According to MACE-MPA-0 (machine-learned potential), Al3 Co1 Ti2 [#99] has a bulk modulus of 133 GPa.

At the DFT (r2SCAN) level, the (11-20) surface of NbMo2CN2 [P3m1] (7.3 Å film) (remark: doubtful: it includes the strain energy of another functional's geometry) shows a surface energy of 2.8 J/m².

According to DFT-PBE, Al4 Ga2 In1 O12 Y1 [#146] has an energy of formation of -2.5 eV per atom.

According to DFT-PBE, a (11-20) film of HfNbC2 (about 8 Å thick ({110} on the underlying cubic axes), with Ta for the outermost Nb) has a work function of 3.7 eV.

According to DFT-PBEsol, the Sc2 V1(11-20) surface [#187] (11.7 Å film) has a density of states within about 0.2 eV of the Fermi level of 1.096 states/eV per atom, a spin polarisation near the Fermi level of -25.44 % and a largest spin moment on one atom of 2.131 μB.

At the DFT-PBE level, Mg1 O2 Pt1 [#166] shows a density of states within about 0.4 eV of the Fermi level of 0.728 states/eV per atom.

At the DFT-PBE level, Cd substituting for Al in rhombohedral LaAlO3 [R-3c] (1 in 8) shows a net spin moment of the cell of 1 μB and a largest spin moment on one atom of 0.117 μB.

At the WC level, the (11-20) surface of MgHg2S3 [P3m1] (8.2 Å film) shows an electron affinity of 4.5 eV.

According to WC, the (001) surface of rock-salt ZrN [Fm-3m] (4.6 Å film) has a density of states within about 0.2 eV of the Fermi level of 0.468 states/eV per atom.

According to DFT-PBEsol, the S<sub>I</sub> defect in a sheet of Br1 I1 Mg1 (1 in 12) has a work function of 6.2 eV.

At the DFT-PBEsol level, the Se<sub>As</sub> defect in Al2 As1 Sb1 [#115] (1 in 8) shows a theoretical widest gap near the Fermi level of 0.587 eV and a theoretical gap between filled and empty levels of 0.000 eV.

At the DFT-PBEsol level, Ta substituting for Nb in LiNbF6 [R-3] (1 in 4) (remark: doubtful) shows a lattice constant a of 5.508 Å and a change in volume per atom of 0.229 %.